{"formula": "ZnInON", "sg": "No. 26", "case": "at 600 K", "xc": "r²SCAN", "κL [W m⁻¹ K⁻¹]": 7.4, "isotopically pure κph [W m⁻¹ K⁻¹]": 7.4, "κ_lat (grain size 100 nm) [W m⁻¹ K⁻¹]": 4.5, "lattice thermal diffusivity [mm²/s]": 2.6, "isochoric heat capacity Cv [MJ/(m³ K)]": 2.81, "heat-capacity-weighted phonon–phonon linewidth in per cent of frequency": 4.1}